First-principles data

With r2SCAN+rVV10, we obtain for a neutral Ga-on-S antisite in beta-GaS [P63/mmc] (32-atom cell, S-rich) (remark: doubtful: it includes the strain energy of another functional's geometry) a formation energy of 5.64 eV. Calculations on a (001) film of SiO2 (about 9 Å thick, with Te for the outermost O) with rev-vdW-DF2 yield an ionization potential of 5.75 eV.